With PBE, we obtain for the (10-10) surface of MoAl5 (P6322) (4.3 Å film) a density of states within about 0.2 eV of the Fermi energy of 0.681 states/eV per atom.
With LDA, we obtain for the (100) surface of Zr3Si2 (P4/mbm) (10.7 Å film) a density of states within about 0.2 eV of the Fermi energy of 1.020 states/eV per atom.
With PBE+D3(BJ), we obtain for a 2D form of ReMoS<sub>4</sub> (#8) (1 monolayer) a density of states within about 0.2 eV of the Fermi energy of 0.506 states/eV per atom.
Calculations on IrRu (11-20) (#187) (5.5 Å thick layer) with PBE yield a density of states within about 0.2 eV of the Fermi energy of 1.691 states/eV per atom.